Simulation summary

Compound	Symmetry	Theory	Remark	Heat of formation [eV/atom]
trigonal Sn<sub>3</sub>PtS<sub>3</sub>Se<sub>5</sub>	P3m1	MACE-MPA-0 (machine-learned potential)	doubtful: it includes the strain energy of another functional's geometry	-0.35
cubic ZnPo	Fm-3m	r2SCAN meta-GGA	-	-0.04